With HSE06, we obtain for interstitial Ag near the interface of amorphous Al2O3 on amorphous InGa3Zn2O8 (1.5 Å into the amorphous InGa3Zn2O8 from interface 2, bonded to 4 O at charge +3, bonded to 3 O + 1 Zn at charge +1) (remark: one site in one model; shallow levels aren't counted; includes a wider rearrangement of the stack; the defect moves or rebonds away from this site) a stable charge with the Fermi level at the VBM of amorphous InGa3Zn2O8 of 3 e and a stable charge with the Fermi level at the CBM of amorphous InGa3Zn2O8 of 1 e.